First-principles data

Crystal  Space group  Case  Method  Calculated bandgap [eV]  experiment
K2CdSnS4  C2  uniaxial strain ε = +0.8% along [010]  hybrid DFT (HSE06)  2.97  unstrained K2CdSnS4 (monoclinic): band gap 2.2 eV
ruthenium monoboride  P-6m2  biaxially strained by +1.2% in the (11-20) plane  HLE17  0.00  -
Cs2SrCdCl6  Fm-3m  biaxially strained by +1.6% in the (110) plane  mBEEF  4.85  -
ZrNi2Si2  I4/mmm  biaxially strained by -1.5% in the (110) plane  optB86b-vdW  0.00  -
AgCuIn2Te4  I-4  at 3 GPa  r2SCAN+SOC  0.41  -
palladium  R-3m  -  AM05  0.00  Pd (phase not stated): band gap 0 eV (a metal, no gap)
V3Cu  Pm-3n  -  r2SCAN+rVV10  0.00  -
CsCa4P2As  P4/mmm  -  B3LYP  1.76  -